Computed values

Si3N4 (amorphous, surface NH2: 4.3 nm⁻², surface NH: 4.3 nm⁻²), band of the symmetric N-C stretch of CH3 bonded to N (the lower in wavenumber of 2 such; one mode per cell) at the reacting site after the step N-H* + Hf(NMe2)4 → N-Hf(NMe2)3* + HNMe2, cell area 1.2 nm² by r2SCAN+rVV10 (remark: one small patch, and a learned potential made the glass; the product may have lower forms) → mean length of the bonds involved in the stretch 1.480 Å, axial component of the bond's Cartesian interatomic force constant 17.1 eV/Å²
(101) facet of SiO2 (α-cristobalite) terminated by NH2 at an areal density of 4.9 nm⁻², band of the symmetric N-H stretch of NH2 bonded to Si (2 modes per cell) at the reacting site after the step N-H* + HfCl4 → N-HfCl3* + HCl, cell area 1.6 nm² by r2SCAN+rVV10 (remark: one of several forms of this termination; the product may have lower forms) → mean length of the bonds involved in the stretch 1.014 Å, axial component of the bond's Cartesian interatomic force constant 41.0 eV/Å²